{"compound": "Sn₃SiGe", "space_group": "Imma, orthorhombic", "method": "GFN1-xTB (tight binding)", "volume per atom [A^3/atom]": 28.9}
{"compound": "Zr4N3", "space_group": "I4/mmm", "system": "neutral N interstitial, 35-atom cell", "method": "PBEsol", "D(E) averaged from about 0.4 eV below to about 0.4 eV above E_F [states/eV per atom]": 0.406}
{"compound": "Ga₃AlP₂Sb₂", "space_group": "C2, monoclinic", "system": "phosphorus-site germanium, substituted fraction x = 1/8", "method": "r2SCAN", "substitution energy [eV]": 1.47}
{"compound": "YAgS2", "space_group": "P3m1", "system": "(11-20) surface, 10.0 Å film", "method": "r²SCAN+D3(BJ)-ATM", "CBM depth below vacuum [eV]": 2.83}
{"compound": "SrCuAuSn₂", "space_group": "P1, triclinic", "method": "optB86b-vdW", "D(E) averaged from about 0.4 eV below to about 0.4 eV above E_F [states/eV per atom]": 0.398}
{"compound": "TiMo₂Se₂Te₄", "space_group": "P3m1, trigonal", "method": "r²SCAN+rVV10", "unit-cell parameter a [Å]": 3.523, "unit-cell parameter c [Å]": 21.15}
{"compound": "FeSi₂", "space_group": "P4/mmm, tetragonal", "system": "silicon-site antimony, substituted fraction x = 1/36", "method": "r2SCAN", "D(E) averaged from about 0.4 eV below to about 0.4 eV above E_F [states/eV per atom]": 0.422}
{"compound": "Ga₂Se₅", "space_group": "C2/m, monoclinic", "system": "2D sheet, thickness 1 layer", "method": "HSE06+D3", "calculated energy gap [eV]": 2.33}
{"compound": "Pd₁₂Ag₃Cu", "space_group": "P4/mmm, tetragonal", "method": "PBEsol", "D(E) averaged from about 0.4 eV below to about 0.4 eV above E_F [states/eV per atom]": 0.976}
{"compound": "La5B2N4O2", "space_group": "P-1", "system": "Cl substituting for O, 1 in 4", "method": "PBEsol", "substitution energy [eV]": 2.86}
{"compound": "Ni₆In₂SnSb", "space_group": "P6̄m2, hexagonal", "system": "neutral nickel vacancy defect (next to 3 In, 5 Ni and 3 Sn), 30-atom supercell", "method": "r2SCAN", "average outward relaxation of the first-neighbor shell around the defect [Å]": 0.023, "maximum atomic displacement in the host lattice [Å]": 0.128}
{"compound": "SrPd₂Ga(101̄0)", "space_group": "P6₃/mmc, hexagonal", "system": "film thickness 11.3 Å", "method": "r²SCAN+SOC", "remark": "doubtful: it includes the strain energy of another functional's geometry", "surface energy σ [J m-2]": 1.25}
{"compound": "AgSn4Sb5", "space_group": "I4/mmm", "system": "neutral Sn-on-Ag antisite, 50-atom cell", "method": "r²SCAN-L", "D(E) averaged from about 0.4 eV below to about 0.4 eV above E_F [states/eV per atom]": 0.466}
{"compound": "YPtPdIn(110)", "space_group": "F4̄3m, cubic", "system": "film thickness 4.7 Å", "method": "r²SCAN+SOC", "electron work function [eV]": 3.31}
{"compound": "Ti₂Pd₃", "space_group": "C2/m, monoclinic", "system": "titanium-site silver, substituted fraction x = 1/12", "method": "r²SCAN+D3(BJ)-ATM", "D(E) averaged from about 0.4 eV below to about 0.4 eV above E_F [states/eV per atom]": 0.697}
{"compound": "Ruddlesden-Popper Ba₂ZrO₄(100)", "space_group": "I4/mmm, tetragonal", "system": "film thickness 10.4 Å", "method": "WC", "remark": "doubtful: it includes the strain energy of another functional's geometry", "surface energy σ [J m-2]": 1.01}